{"compound": "Hf1 S1 Sn1 Te3", "space_group": "Pm", "method": "PBE+D3(BJ)", "near-Fermi-level density of states (DOS, window half-width ≈ 0.4 eV) [states/eV per atom]": 0.335}